Simulation summary

With rev-vdW-DF2, we obtain for 1,3-CHD* → cyclo[CH2CHCHCHCHCH]* + H* on the Mo(111) surface (chd: 1,3-cyclohexadiene) a dTS(C-H), breaking bond of 1.59 Å, a magnitude of the imaginary frequency at the transition state in the rigid-slab approximation of 843 cm^-1, a Bader charge on the adsorbate in the transition state (net) of -1.06 e and a ZPE correction to Ea,fwd of -0.14 eV. Calculations on CHCHCHCHCHCO* + O* → CCHCHCHCHCO* + OH* on Rh(111) with rev-vdW-DF2 yield a dTS(C-H), breaking bond of 1.43 Å, a hydrogen-oxygen distance in the activated complex (bond being formed) of 1.28 Å, a magnitude of the imaginary frequency at the transition state in the rigid-slab approximation of 1720 cm^-1, a Bader charge on the adsorbate in the transition state (net) of -1.29 e and a ZPE correction to Ea,fwd of -0.15 eV. Calculations on the reaction Ru(C6H6)(tmm)* + O* → Ru(cyclo[CCHCHCHCHCH])(tmm)* + OH* on Ru(0001) (tmm: trimethylenemethane) with rev-vdW-DF2 yield a dTS(C-H), breaking bond of 1.60 Å, a hydrogen-oxygen distance in the activated complex (bond being formed) of 1.10 Å, a magnitude of the imaginary frequency at the transition state in the rigid-slab approximation of 343 cm^-1, a Bader charge on the adsorbate in the transition state (net) of -0.84 e and a ZPE correction to Ea,fwd of -0.14 eV. Calculations on the reaction (MeCp)* → cyclo[C(CH2)CHCHCHCH]* + H* on Ir(211) with rev-vdW-DF2 yield a dTS(C-H), breaking bond of 2.47 Å, a magnitude of the imaginary frequency at the transition state in the rigid-slab approximation of 398 cm^-1, a Bader charge on the adsorbate in the transition state (net) of -0.13 e and a ZPE correction to Ea,fwd of -0.15 eV.